## Sc3RuPd2Ga3 in P-62m
r²SCAN results
DOS at E_F: 0.61 per eV per atom

## Ca2YCu in P4mm
r²SCAN results
DOS at E_F: 0.66 per eV per atom

## Zr2TaZn in P4/mmm
r²SCAN results
DOS at E_F: 1.01 per eV per atom

## MnNi4Cu3 in P2/c
r²SCAN results
DOS at E_F: 0.77 per eV per atom